trigonal Zr3C2N (10-10) surface [P-3m1], slab thickness = 8.5 Å / HSE06 / electronic DOS in a window of about ±0.2 eV centered on the Fermi energy 0.412 states/eV per atom
monoclinic SnI2O6F2 [P2_1], V_I^{0} (site 2 of 2), 44-atom supercell, referenced to the pure elements / vdW-DF-cx (remark: doubtful: it includes the strain energy of another functional's geometry) / E_form 2.72 eV